First-principles data

PBE+D3(BJ) gives hexagonal ZrSSe (space group #186) (constrained to the MoSSe lattice) a mean nearest-neighbour (NN) spacing of 2.532 Å and an average Zr-site bond length (6 nearest neighbors) of 2.566 Å.
r2SCAN predicts that trigonal HgZnSe2 (space group #156) (under 1.5 GPa) has a V/N of 25 Å3/atom.
Measurements on unstrained Cu2ZnSnS4 (kesterite, I-4) find a density of 4.547 g/cm³ (powder, X-ray density, X-ray diffraction). Measurements on unstrained Cu2ZnSnS4 (tetragonal, I-4) find a = 5.43, c = 10.81 Å. PBEsol gives tetragonal copper zinc tin sulfide (space group #82) (+2% biaxial strain parallel to (001)) a cell length a of 5.490 Å, a lattice parameter c of 10.49 Å, a density of 4.616 g/cm³, a mean nearest-neighbour (NN) spacing of 2.318 Å, a minimum distance from Cu to its nearest neighbors of 2.292 Å and a longest Cu–X distance (X = first-shell neighbor) of 2.295 Å.
HSE06@PBE predicts that monoclinic MgZnSi2N4 (space group #7) has a calculated band gap Eg of 5.0 eV.
PBEsol gives hexagonal Ca3Ag3As2P (space group #174) a density of 5.720 g/cm³ and a mean nearest-neighbour (NN) spacing of 2.755 Å.
GW (G₀W₀@PBE) gives rhombohedral ScInN2 (space group #166) (+2.4% biaxial strain parallel to (0001)) a calculated Eg (direct) of 2.827 eV.
LDA gives scheelite-type NaTcO4 (space group I41/a) a V/N of 13 Å3/atom.
HSE06 predicts that orthorhombic GaAl2P3 (space group #44) has a calculated band gap Eg of 2.3 eV.